HLE16 run on rhombohedral Mg4CdTe5 (space group R3m), (11-20) surface, 6.8 Å thick film finished: ionization energy = 6.79 eV
TM run on orthorhombic MgCdZn3Te5 (space group Imm2), (100) surface, 8.8 Å thick film finished: ionization energy = 5.35 eV
HSE06 run on PtOF2, Cl_{F} defect (2-fold site) in a sheet, 1 out of 16 (remark: doubtful) finished: ionization energy = 9.66 eV
r2SCAN+SOC run on trigonal ScCuSe2 (space group P3m1), (11-20) surface, 11.7 Å thick film finished: ionization energy = 5.05 eV
sX-LDA run on YbOBr (space group P4/nmm), sheet, 2 layers (remark: 4f levels left out) finished: ionization energy = 8.10 eV
HSE06 run on tetragonal Mg2HgZnSe4 (space group I-42m), (100) surface, 11.9 Å thick film finished: ionization energy = 6.10 eV
HSE06 run on monoclinic Sc2S3 (space group C2/c), (010) surface, 5.4 Å thick film finished: ionization energy = 6.24 eV
vdW-DF-C09 run on LiC2HO2 (space group P-1), (010) surface, 14.1 Å film finished: ionization energy = 6.21 eV
HSE06 run on monoclinic Sr2UCu2S5 (space group C2/m), (010) surface, 3.9 Å thick film finished: ionization energy = 4.91 eV
HSE06 run on orthorhombic Ag2TlAsS4 (space group I222), (010) surface, 16.9 Å thick film finished: ionization energy = 6.01 eV
HSE06 run on rhombohedral CuPbF6 (space group R-3), (11-20) surface, 10.8 Å thick film finished: ionization energy = 9.62 eV
HISS run on Hf4ZrS4Se6, two-dimensional crystal finished: ionization energy = 6.75 eV
PBEsol run on cubic Ba2FeBiO6 (space group Fm-3m), (110) surface, 8.7 Å thick film (remark: not the ground state) finished: ionization energy = 4.73 eV
LDA run on GeAsSe, P_{As} defect in a sheet, 1 out of 12 finished: ionization energy = 4.75 eV
v2-sregTM run on orthorhombic AgGaS2 (space group Pmn2_1), (010) surface, 15.8 Å thick film finished: ionization energy = 5.18 eV
PBEsol run on CdGeO3 perovskite (space group Pnma), (001) surface, 10.5 Å film finished: ionization energy = 6.70 eV
r2SCAN run on Na2ZrTeO6 (space group R-3), (11-20) surface, 8.3 Å film finished: ionization energy = 6.80 eV
r2SCAN run on cubic Rb2KRhF6 (space group Fm-3m), (110) surface, 6.3 Å thick film finished: ionization energy = 4.63 eV
LDA run on monoclinic V2O5 (space group C2/m), two-dimensional crystal, 2 monolayers finished: ionization energy = 8.93 eV
optPBE-vdW run on KIrF6, (11-20) slab, ca. 8 Å thick, in the ordered crystal's own setting, outermost F sites occupied by Br finished: ionization energy = 6.07 eV
PBEsol run on Mo2SSe2Te, two-dimensional crystal (remark: doubtful) finished: ionization energy = 4.97 eV
rev-vdW-DF2 run on trigonal HgBr2 (space group P-3m1), two-dimensional crystal, 1L nanosheet finished: ionization energy = 7.09 eV
r2SCAN+D3(BJ) run on Li3NbO4 (space group I4/mmm), (100) surface, 10.2 Å film finished: ionization energy = 6.40 eV
optPBE-vdW run on Ag2HgGeS2Se2 (space group Fmm2), (110) surface, 5.8 Å film finished: ionization energy = 5.91 eV
HSEsol run on rhombohedral CdInSbS (space group R3m), (11-20) surface, 6.6 Å thick film finished: ionization energy = 5.53 eV
r2SCAN run on cubic Se (space group Pm-3m), (111) surface, 9.7 Å thick film finished: ionization energy = 6.17 eV; vs experiment: Se (P3121): ionisation energy 6 eV (photoemission threshold)
r2SCAN run on rhombohedral Cd2Hg2STe3 (space group R3m), (11-20) surface, 9.0 Å thick film finished: ionization energy = 5.47 eV
PBEsol run on tetragonal CdGeN2 (space group I-42d), (110) surface, 5.2 Å thick film finished: ionization energy = 5.61 eV
r2SCAN run on trigonal Tl2GeF6 (space group P-3m1), (11-20) surface, 11.6 Å thick film finished: ionization energy = 7.99 eV
HSE06 run on MgZnSe2 (space group Pmn21), (100) surface, 8.2 Å film finished: ionization energy = 6.63 eV
r2SCAN run on SrWO4, (010) slab, ca. 12 Å thick, in the ordered crystal's own setting, outermost O sites occupied by S finished: ionization energy = 6.68 eV
GAM run on monoclinic Sn2WMo2S10 (space group Cm), two-dimensional crystal, 2 monolayers finished: ionization energy = 5.62 eV